Crystal & Method & log10 of the forward rate constant in s⁻¹ at 200 °C & log10 of the forward rate constant in s⁻¹ at 300 °C & log10 of the forward rate constant in s⁻¹ at 400 °C & log₁₀(k_−1/s⁻¹), reverse step, per site with θ = 1 for each reacting adsorbate, T = 300 °C & log10 of the reaction probability per incident gas molecule at 300 °C \\
\hline
CH3CH(CH3)OH* → CH3CH(CH3)O* + H* on Ru(0001) & harmonic transition-state theory on RPBE//rev-vdW-DF2 & 5.9 & 7.1 & 7.9 & 2.3 & -9.6 \\